Computed values

At the DFT-PBEsol level, In$_2$BiSbSe$_4$ in C2/m shows a mass density of 6.836 g cm⁻³, a mean nearest-neighbour distance of 2.947 Å, a lattice constant a of 14.19 Å, a lattice parameter b of 4.192 Å, a unit-cell parameter c of 7.260 Å and an interaxial angle β in the conventional cell of 99.79 degrees.
Experimentally, ZrBr4 (Pa-3) has a density of 3.98 g/cm³. According to PBE+D3(BJ), zirconium(IV) bromide (ZrBr$_4$) in P2/c has a mass density of 4.221 g cm⁻³, a mean nearest-neighbour distance of 2.553 Å, a lattice constant a of 6.682 Å, a lattice parameter b of 7.806 Å, a unit-cell parameter c of 6.534 Å and an interaxial angle β in the conventional cell of 108.5 degrees.
At the DFT-PBE level, ZrTiCr$_2$N$_4$ in P4/mmm (m/n superlattice, m = 1, n = 1) shows a mass density of 6.142 g cm⁻³, a mean nearest-neighbour distance of 2.088 Å, a lattice constant a of 3.071 Å, a unit-cell parameter c of 8.572 Å, an average distance d$_{avg}$ from Ti to the 6 nearest atoms of 2.136 Å and an average distance d$_{avg}$ from Zr to the 6 nearest atoms of 2.188 Å.
According to DFT-PBEsol, Na$_2$Ag$_2$TeSe in P4mm (m/n superlattice, m = 1, n = 1) has a mass density of 5.635 g cm⁻³, a mean nearest-neighbour distance of 2.883 Å, a lattice constant a of 4.346 Å, a unit-cell parameter c of 7.306 Å, an average distance d$_{avg}$ from Se to the 9 nearest atoms of 2.955 Å and an average distance d$_{avg}$ from Te to the 9 nearest atoms of 3.024 Å.
According to DFT-PBEsol, ordered Hf0.5Ti0.5W0.5Mo0.5Si2 in Pm (2/2 superlattice) has a mass density of 8.515 g cm⁻³, a mean nearest-neighbour distance of 2.602 Å, a lattice constant a of 4.820 Å, a lattice parameter b of 3.101 Å, a unit-cell parameter c of 16.14 Å and an interaxial angle β in the conventional cell of 90.01 degrees.
At the DFT-PBEsol level, Al3Ga3P2As2Sb2 in Pc (2 + 2 superlattice) shows a mass density of 4.320 g cm⁻³, a mean nearest-neighbour distance of 2.439 Å, a lattice constant a of 9.994 Å, a lattice parameter b of 8.145 Å, a unit-cell parameter c of 7.040 Å and an interaxial angle β in the conventional cell of 90.06 degrees.
According to DFT-PBEsol, MgZnO$_2$ in P$\bar{4}$m2 (m/n superlattice, m = 4, n = 4) has a mass density of 4.251 g cm⁻³, a mean nearest-neighbour distance of 1.975 Å, a lattice constant a of 3.234 Å, a unit-cell parameter c of 18.18 Å, an average distance d$_{avg}$ from Zn to the 4 nearest atoms of 1.973 Å and an average distance d$_{avg}$ from Mg to the 4 nearest atoms of 1.979 Å.
At the DFT-PBEsol level, Sr2SeSO6 in Pm (1/1 superlattice) shows a mass density of 4.389 g cm⁻³, a mean nearest-neighbour distance of 1.821 Å, a lattice constant a of 4.421 Å, a lattice parameter b of 5.344 Å, a unit-cell parameter c of 6.394 Å and an interaxial angle β in the conventional cell of 106.8 degrees.
At the DFT-PBE level, NaLiAl2S4 in P3m1 (3 + 3 superlattice) shows a mass density of 2.003 g cm⁻³, a mean nearest-neighbour distance of 2.280 Å, a lattice constant a of 3.840 Å, a unit-cell parameter c of 41.31 Å, an average distance d$_{avg}$ from Li to the 3 nearest atoms of 2.329 Å and an average distance d$_{avg}$ from Na to the 3 nearest atoms of 2.578 Å.
According to DFT-PBE, Ni2SeS in P-3m1 (2 + 2 superlattice) has a mass density of 6.556 g cm⁻³, a mean nearest-neighbour distance of 2.435 Å, a lattice constant a of 3.569 Å, a unit-cell parameter c of 10.49 Å, an average distance d$_{avg}$ from S to the 6 nearest atoms of 2.416 Å and an average distance d$_{avg}$ from Se to the 6 nearest atoms of 2.470 Å.
According to DFT-PBEsol, In$_2$Al$_2$As$_2$BiSb in Pmm2 (m/n superlattice, m = 2, n = 2) has a mass density of 5.466 g cm⁻³, a mean nearest-neighbour distance of 2.594 Å, a lattice constant a of 4.375 Å, a lattice parameter b of 17.25 Å, a unit-cell parameter c of 6.152 Å and an average distance d$_{avg}$ from Sb to the 4 nearest atoms of 2.715 Å.
At the DFT-r2SCAN level, LaAg$_2$ in P6/mmm shows a mass density of 7.944 g cm⁻³, a mean nearest-neighbour distance of 2.959 Å, a lattice constant a of 4.799 Å, a unit-cell parameter c of 3.717 Å and an average distance d$_{avg}$ from La to the 14 nearest atoms of 3.391 Å.
At the DFT-PBE level, AlGaP$_2$ in P$\bar{4}$m2 (m/n superlattice, m = 1, n = 1) shows a mass density of 3.157 g cm⁻³, a mean nearest-neighbour distance of 2.382 Å, a lattice constant a of 3.895 Å, a unit-cell parameter c of 5.500 Å, an average distance d$_{avg}$ from Ga to the 4 nearest atoms of 2.388 Å and an average distance d$_{avg}$ from Al to the 4 nearest atoms of 2.380 Å.
At the DFT-PBE level, AlBNAs in P3m1 shows a mass density of 4.177 g cm⁻³, a mean nearest-neighbour distance of 1.803 Å, a lattice constant a of 3.266 Å, a unit-cell parameter c of 5.454 Å and an average distance d$_{avg}$ from As to the 3 nearest atoms of 2.065 Å.
According to DFT-PBE, zinc blende SiGe (m/n superlattice, m = 1, n = 1) has a mass density of 3.815 g cm⁻³, a mean nearest-neighbour distance of 2.424 Å, a lattice constant a of 5.597 Å, an average distance d$_{avg}$ from Si to the 4 nearest atoms of 2.424 Å and an average distance d$_{avg}$ from Ge to the 4 nearest atoms of 2.424 Å.
At the DFT-PBEsol level, MgZnSi2N4 in P3m1 (2 + 2 superlattice) shows a mass density of 3.932 g cm⁻³, a mean nearest-neighbour distance of 1.782 Å, a lattice constant a of 3.065 Å, a unit-cell parameter c of 20.96 Å, an average distance d$_{avg}$ from Zn to the 4 nearest atoms of 1.978 Å and an average distance d$_{avg}$ from Mg to the 4 nearest atoms of 1.999 Å.
At the DFT-PBE level, PdIrCo$_2$Si$_4$ in Pm (m/n superlattice, m = 2, n = 2) shows a mass density of 8.323 g cm⁻³, a mean nearest-neighbour distance of 2.313 Å, a lattice constant a of 6.105 Å, a lattice parameter b of 3.210 Å, a unit-cell parameter c of 10.77 Å and an interaxial angle β in the conventional cell of 90.00 degrees.
According to DFT-PBEsol, CaPbCl$_4$ in R$\bar{3}$m (m/n superlattice, m = 2, n = 2) has a mass density of 4.147 g cm⁻³, a mean nearest-neighbour distance of 2.882 Å, a lattice constant a of 4.803 Å, a unit-cell parameter c of 46.79 Å, an average distance d$_{avg}$ from Ca to the 8 nearest atoms of 2.890 Å and an average distance d$_{avg}$ from Pb to the 8 nearest atoms of 2.982 Å.
According to DFT-PBE, Fe2CoNiB4 in Pm (2 + 2 superlattice) has a mass density of 7.166 g cm⁻³, a mean nearest-neighbour distance of 1.961 Å, a lattice constant a of 5.332 Å, a lattice parameter b of 2.982 Å, a unit-cell parameter c of 7.945 Å and an interaxial angle β in the conventional cell of 90.04 degrees.
According to DFT-PBE, HfTaCN in R3m has a mass density of 13.87 g cm⁻³, a mean nearest-neighbour distance of 2.238 Å, a lattice constant a of 3.190 Å, a unit-cell parameter c of 15.71 Å and an average distance d$_{avg}$ from Ta to the 6 nearest atoms of 2.243 Å.
At the DFT-PBE level, Mg2Cu4SnSi in P-3m1 (2 + 2 superlattice) shows a mass density of 5.925 g cm⁻³, a mean nearest-neighbour distance of 2.470 Å, a lattice constant a of 4.428 Å, a unit-cell parameter c of 14.84 Å, an average distance d$_{avg}$ from Sn to the 14 nearest atoms of 2.990 Å and an average distance d$_{avg}$ from Si to the 14 nearest atoms of 2.861 Å.
As measured, BiSb (R-3m) has a density of 8.392 g/cm³ (284.15 K, specific gravity of Bi-Sb alloy). At the DFT-PBE level, bismuth antimonide (BiSb) in P2$_1$/m (m/n superlattice, m = 4, n = 4) shows a mass density of 7.956 g cm⁻³, a mean nearest-neighbour distance of 2.999 Å, a lattice constant a of 11.10 Å, a lattice parameter b of 4.483 Å, a unit-cell parameter c of 11.90 Å and an interaxial angle β in the conventional cell of 111.2 degrees.
At the DFT-PBE level, Fe$_2$CoAu in Pmmm shows a mass density of 11.51 g cm⁻³, a mean nearest-neighbour distance of 2.480 Å, a lattice constant a of 2.756 Å, a lattice parameter b of 3.499 Å, a unit-cell parameter c of 5.500 Å and an average distance d$_{avg}$ from Au to the 12 nearest atoms of 2.739 Å.
According to DFT-PBEsol, TaVCN in Pmn2$_1$ (m/n superlattice, m = 1, n = 1) has a mass density of 10.77 g cm⁻³, a mean nearest-neighbour distance of 2.129 Å, a lattice constant a of 2.893 Å, a lattice parameter b of 5.515 Å, a unit-cell parameter c of 4.986 Å and an average distance d$_{avg}$ from N to the 6 nearest atoms of 2.168 Å.
At the DFT-r2SCAN level, La2Pt2SiGe in Imm2 (1 + 1 superlattice) shows a mass density of 9.404 g cm⁻³, a mean nearest-neighbour distance of 2.696 Å, a lattice constant a of 4.251 Å, a lattice parameter b of 4.315 Å, a unit-cell parameter c of 14.80 Å and an average distance d$_{avg}$ from Ge to the 3 nearest atoms of 2.539 Å.
According to DFT-PBE, HfZrNbNiSi$_4$ in P1 (m/n superlattice, m = 2, n = 2) has a mass density of 7.021 g cm⁻³, a mean nearest-neighbour distance of 2.479 Å, a lattice constant a of 5.142 Å, a lattice parameter b of 6.615 Å, a unit-cell parameter c of 7.518 Å and an average distance d$_{avg}$ from Hf to the 8 nearest atoms of 2.810 Å.
At the PBE+D3(BJ) level, WMoS$_4$ in P$\bar{6}$m2 shows a mass density of 6.517 g cm⁻³, a mean nearest-neighbour distance of 2.403 Å, a lattice constant a of 3.151 Å, a unit-cell parameter c of 12.10 Å and an average distance d$_{avg}$ from S to the 3 nearest atoms of 2.403 Å.
At the DFT-PBE level, Mg$_2$TlInH$_6$ in P4/mmm (m/n superlattice, m = 1, n = 1) shows a mass density of 4.786 g cm⁻³, a mean nearest-neighbour distance of 2.169 Å, a lattice constant a of 4.017 Å, a unit-cell parameter c of 8.040 Å, an average distance d$_{avg}$ from Tl to the 12 nearest atoms of 2.855 Å and an average distance d$_{avg}$ from In to the 12 nearest atoms of 2.827 Å.
Experimentally, AgAlSe2 (I-42d) has a density of 5.07 g/cm³ (chalcopyrite, X-ray) and a = 5.95, c = 10.75 Å (chalcopyrite). According to DFT-PBEsol, chalcopyrite silver aluminum diselenide has a mass density of 5.048 g cm⁻³, a mean nearest-neighbour distance of 2.455 Å, a lattice constant a of 5.908 Å, a unit-cell parameter c of 11.04 Å and an average distance d$_{avg}$ from Se to the 4 nearest atoms of 2.507 Å.
At the DFT-PBE level, CoNiAsP in P3m1 (3 + 3 superlattice) shows a mass density of 7.024 g cm⁻³, a mean nearest-neighbour distance of 2.349 Å, a lattice constant a of 3.489 Å, a unit-cell parameter c of 15.04 Å, an average distance d$_{avg}$ from As to the 6 nearest atoms of 2.403 Å and an average distance d$_{avg}$ from P to the 6 nearest atoms of 2.344 Å.
According to DFT-PBE, LaPd2Ga2 in P4/nmm has a mass density of 8.146 g cm⁻³, a mean nearest-neighbour distance of 2.702 Å, a lattice constant a of 4.435 Å, a unit-cell parameter c of 10.18 Å and an average distance d$_{avg}$ from Ga to the 4 nearest atoms of 2.559 Å.
According to DFT-PBE, Cu$_2$InGaO$_4$ in P$\bar{6}$m2 (m/n superlattice, m = 2, n = 2) has a mass density of 6.064 g cm⁻³, a mean nearest-neighbour distance of 1.927 Å, a lattice constant a of 3.190 Å, a unit-cell parameter c of 23.35 Å, an average distance d$_{avg}$ from In to the 6 nearest atoms of 2.172 Å and an average distance d$_{avg}$ from Ga to the 6 nearest atoms of 2.078 Å.